Simulation summary

r²SCAN+rVV10 run on BaZrSeS₂ (Pnma, No. 62) finished: bulk modulus = 58 GPa
GGA-PBEsol run on V₄As₃ (Cmcm, No. 63) finished: bulk modulus = 173 GPa
r²SCAN+U run on DyV₈O₁₂ (Imm2, No. 44) finished: bulk modulus = 186 GPa
r²SCAN+U run on Cu₃Mo₂O₁₀ (P2₁/c, No. 14) finished: bulk modulus = 36 GPa
r²SCAN run on Nb₂MnFe₃ (P6₃/mmc, No. 194) finished: bulk modulus = 164 GPa
GGA-PBEsol run on Lu3Be2Si3 (Cmcm) finished: bulk modulus = 100 GPa
r²SCAN+U run on FeO (P2₁/c, No. 14) finished: bulk modulus = 100 GPa; vs lab value: FeO (NaCl type, Fm-3m): bulk modulus = 146 GPa (298 K, nonstoichiometric FexO, independent of x; isothermal, with pressure derivative 4, hydrostatic X-ray compression)
r²SCAN run on MgCu₃ZnSi (R3m, No. 160) finished: bulk modulus = 122 GPa
r²SCAN run on Zr₄Fe₄Ge₇ (I4/mmm, No. 139) finished: bulk modulus = 135 GPa
r²SCAN run on paolovite (Pd₂Sn) finished: bulk modulus = 144 GPa
r²SCAN+U run on PbNiO3 (R3c) finished: bulk modulus = 151 GPa
r²SCAN run on Mn₃CoH (P4/mmm, No. 123) finished: bulk modulus = 104 GPa
r²SCAN+rVV10 run on CsLiMn₂P₂ (P4/nmm, No. 129) finished: bulk modulus = 32 GPa
r²SCAN+U run on NiAlO₂ (C222, No. 21) finished: bulk modulus = 110 GPa
r²SCAN run on Ca₃SbP (R3c, No. 161) finished: bulk modulus = 35 GPa
GGA-PBEsol run on FeSi2P3 (Imm2) finished: bulk modulus = 104 GPa